At the DFT-PBEsol level, the NaAlGe(100) surface (space group P4/nmm) (d_slab = 6.3 Å) (remark: doubtful: it includes the strain energy of another functional's geometry) shows a surface energy of 0.7 J/m2. According to DFT-PBE, the hexagonal niobium disilicide(0001) surface (d_slab = 4.4 Å) has a surface energy of 2.1 J/m2. According to DFT-r2SCAN, the PtSn4(001) surface (space group Ccce) (d_slab = 12.8 Å) has a surface energy of 0.6 J/m2. According to PET-OMAD-S (machine-learned potential), the B2 ruthenium monoaluminide(110) surface (space group Pm-3m) (d_slab = 16.8 Å) has a surface energy of 2.3 J/m2. At the DFT (LDA) level, the CoNiB2(010) surface (space group Pmc2_1) (d_slab = 3.9 Å) (remark: doubtful: it includes the strain energy of another functional's geometry) shows a surface energy of 3.1 J/m2. According to DFT-PBEsol, the ZrTiCoSi2(100) surface (space group I-4m2) (d_slab = 3.8 Å) has a surface energy of 1.9 J/m2. According to SevenNet-0 (machine-learned potential), the AgCuAl2(11-20) surface (space group R3m) (d_slab = 8.6 Å) has a surface energy of 0.9 J/m2. At the DFT-PBE level, the ScGaAlN3(11-20) surface (space group P3m1) (d_slab = 6.1 Å) shows a surface energy of 2.0 J/m2. At the DFT-PBE level, the LaIn3(111) surface (space group Pm-3m) (d_slab = 11.1 Å) shows a surface energy of 0.7 J/m2. According to DFT-PBEsol, the half-Heusler ScNiSb(110) surface (d_slab = 6.4 Å) has a surface energy of 1.6 J/m2. At the DFT-PBE level, the (11-20) surface of TiCuAl (space group P3m1) (4.2 Å film) shows a surface energy of 1.4 J/m2. According to DFT-PBE, the Sc2Se2Te(100) surface (space group I-4m2) (d_slab = 4.1 Å) (remark: doubtful: it includes the strain energy of another functional's geometry) has a surface energy of 0.3 J/m2. At the DFT-PBE level, the (11-20) surface of B2NP (space group R3m) (4.4 Å film) shows a surface energy of 0.9 J/m2. According to PBE+D3(BJ), the (110) surface of zinc-blende GaP (space group F-43m) (3.8 Å film) has a surface energy of 0.8 J/m2. In experiments on the (110) surface of GaP (F-43m), the surface energy is 1.9 J/m² (zinc-blende, (110) face). According to DFT-PBE, the (100) facet of rammelsbergite (nickel diarsenide) (space group Pnnm) (d_slab = 4.7 Å) has a surface energy of 1.3 J/m2. According to DFT-PBE, the MnP-type iridium monosilicide(001) surface (d_slab = 9.4 Å) (remark: doubtful: it includes the strain energy of another functional's geometry) has a surface energy of 2.4 J/m2. At the SevenNet-0 (machine-learned potential) level, the MnFe(110) surface (space group P4/mmm) (d_slab = 3.4 Å) shows a surface energy of 2.0 J/m2. According to DFT-PBE, the TiNbGe2Si2(100) surface (space group C2) (d_slab = 8.5 Å) (remark: doubtful: it includes the strain energy of another functional's geometry) has a surface energy of 1.6 J/m2. According to DFT-PBE, the (100) surface of MoFeP (space group Pnma) (5.9 Å film) (remark: doubtful) has a surface energy of 3.0 J/m2. At the DFT-PBE level, the Cu2MnSn(100) surface (space group Ama2) (d_slab = 6.4 Å) (remark: not the ground state; doubtful: it includes the strain energy of another functional's geometry) shows a surface energy of 1.0 J/m2. At the revPBE+D3(BJ) level, the fluorite cadmium difluoride(111) surface (space group Fm-3m) (d_slab = 15.9 Å) (remark: doubtful: it includes the strain energy of another functional's geometry) shows a surface energy of 0.5 J/m2. At the DFT-PBE level, the SnGe(11-20) surface (space group P6_3/mmc) (d_slab = 6.2 Å) shows a surface energy of 0.5 J/m2. According to PET-OMat-S (machine-learned potential), the (100) facet of cuprostibite (dicopper antimonide) (d_slab = 8.1 Å) has a surface energy of 0.9 J/m2. At the DFT-PBE level, the bcc elemental iron(110) surface (space group Im-3m) (d_slab = 13.8 Å) (remark: doubtful: it includes the strain energy of another functional's geometry) shows a surface energy of 2.7 J/m2. In the lab, Fe (δ, Im-3m) shows a mean surface energy of 2.08 J/m² (at the melting point). At the DFT-PBEsol level, the Mg3ZnS4(11-20) surface (space group R-3m) (d_slab = 5.5 Å) shows a surface energy of 1.1 J/m2. According to DFT-PBEsol, the β-trisilicon tetranitride(0001) surface (d_slab = 5.8 Å) has a surface energy of 2.8 J/m2. Experimentally, Si3N4 (phase not stated) has a mean surface energy of 1.8 J/m² (powder, clean, not oxidised). At the DFT-PBEsol level, the (11-20) surface of Cd3S2Se (space group P-3m1) (7.7 Å film) shows a surface energy of 0.6 J/m2. According to DFT-PBE, the (001) facet of strontianite (strontium carbonate) (d_slab = 8.5 Å) has a surface energy of 0.6 J/m2. According to PET-OMAD-S (machine-learned potential), the Sc4AlN5(100) surface (space group C2/m) (d_slab = 9.1 Å) has a surface energy of 3.4 J/m2. According to DFT-PBEsol, the CoPdSi2(100) surface (space group P2_1) (d_slab = 13.8 Å) has a surface energy of 1.1 J/m2. At the DFT (LDA) level, the Co2GeSi(100) surface (space group P2_1) (d_slab = 17.9 Å) (remark: doubtful: it includes the strain energy of another functional's geometry) shows a surface energy of 1.9 J/m2. According to DFT-PBEsol, the (10-10) facet of WP (tungsten monophosphide) (space group P6_3mc) (d_slab = 5.2 Å) has a surface energy of 1.3 J/m2.